Simulation summary

1. amorphous mixed oxide of indium, gallium and zinc in the atomic proportions 2:1:3, In atom (bonded to 6 O at 2.17 to 2.38 Å), defect-free, melt-quenched sample 2: DFT (r2SCAN) (remark: such values missed their lab check, which had only other elements; a learned potential made the glass) quadrupole coupling C_Q of ¹¹⁵In 131 MHz, field-gradient asymmetry η 0.46
2. amorphous In-Zn-O with In:Zn = 1:2, O atom (bonded to 1 In and 3 Zn; 2.52 Å from the defect) at an O vacancy holding two H (charge 0; as two H on metals; the missing O was bonded to 2 In and 2 Zn; nearest metals Zn at 1.9 Å, In at 2.1 Å, In at 2.2 Å, Zn at 3.0 Å and Zn at 3.3 Å): DFT (r2SCAN) (remark: not checked against measurements; a learned potential made the glass; with the core hole its sign may differ) initial-state O 1s binding-energy shift (relative to its element's mean in the defect-free film) 0.02 eV, initial-state O 1s binding-energy shift (relative to the same atom without the defect) 0.20 eV
3. WOF$_4$_ads + AlH$_3$_ads → AlH$_3$F_ads + WOF$_3$_ads over W(110): r²SCAN+rVV10//rev-vdW-DF2 (remark: this method puts whole depositions too far uphill) reaction energy (each species adsorbed separately) -1.80 eV
4. oxygen vacancy (V_O) in amorphous indium gallium oxide with In:Ga = 1:2: DD-PBE0 + transition-state theory with r²SCAN prefactors (remark: a learned potential made the glass; not checked against measurements) standard deviation over samples of the activation energy of the defect's diffusivity (charge +2, 100 to 400 °C) 0.39 eV
5. wurtzite AlN with Be on 4.17% of the cation sites and Ge on 4.17% of the cation sites, stress-free, one quasi-random Al44Be2Ge2N48 cell: r²SCAN+rVV10 (remark: this method missed its lab check) electromechanical coupling kt² 6.1 %
6. amorphous SiO2 with 4.1 OH per nm², (ethylcyclopentadienyl)(pyrrolyl)ruthenium adsorbed on a full inhibitor layer of bis(dimethylamino)dimethylsilane (bound by SiMe2(NMe2)2 + H* → SiC4H12N* + C2H7N; 2.1 per nm²), 1.45 nm² cell: rev-vdW-DF2//r²SCAN+rVV10 (remark: not checked against measurements; one patch of a glass that a learned potential made; the slab has a lower form) molecular adsorption energy (negative if bound) -0.62 eV
7. tetragonal (P42/nmc) phase of ZrO$_2$ doped with Fe on 18.8% of cation sites, with 4.69% of the O sites vacant for charge compensation, unstressed, disorder represented by a single Zr$_{26}$Fe$_6$O$_{61}$ quasirandom cell: r²SCAN+rVV10 (remark: this method missed its lab check; the tetragonal cell is distorted, and is tetragonal only on average) mean static permittivity (at fixed strain) 35.0, lowest principal static permittivity (at fixed strain) 25.0, middle principal static permittivity (at fixed strain) 35.7, highest principal static permittivity (at fixed strain) 44.2
8. CoSi (P213), free-standing 0.76 nm thick (111) film, 12 atomic layers, unlike faces with the top one Co-terminated and cut 0.71 Å above the next Si layer: RPBE on rescaled r²SCAN geometries (remark: this method missed its lab check on elements' work functions) work function (mean of the top and bottom faces) 4.72 eV
9. hydrogen-covered (110) surface of silicon, reaction GeH3SiH3(g) + H* → SiH3* + GeH4(g) (exchange with a surface group; the molecule's Si atom gives one of its own H atoms to the leaving group, and takes the surface's) at a surface Si atom, 1.25 nm² surface cell: r²SCAN+rVV10 (remark: not checked against measurements) activation barrier (from the adsorbed state) 1.97 eV, transition-state energy (relative to the separated reactants) 1.73 eV, reverse barrier (from the adsorbed products) 1.93 eV, overall barrier (largest rise from any state to a later one, desorption included) 1.97 eV
10. amorphous InGaZnO$_4$ generated with a cooling rate of 270 K/ps, Ga atom (bonded to 4 O at 1.82 to 1.87 Å), defect-free, melt-quenched sample 3: r²SCAN with semicore states (remark: such values missed their lab check; a learned potential made the glass) quadrupole coupling C_Q of ⁷¹Ga 9.1 MHz
11. β-ZrF$_4$ (100) facet, reaction Zr(HCOO)3* + F* → Zr vacancy + ZrF(HCOO)3(g) at a top Zr atom (originally bonded to 6 F), surface unit cell of 1.54 nm²: RPBE//r²SCAN+rVV10 (remark: not checked against measurements) desorption energy of the etch product 0.67 eV
12. amorphous In-Zn-O with In:Zn = 1:5, Zn atom (bonded to 4 O at 1.89 to 1.98 Å), defect-free, melt-quenched sample 1: DFT (r2SCAN) (remark: such values missed their lab check; a learned potential made the glass) quadrupole coupling C_Q of ⁶⁷Zn -13.1 MHz, field-gradient asymmetry η 0.88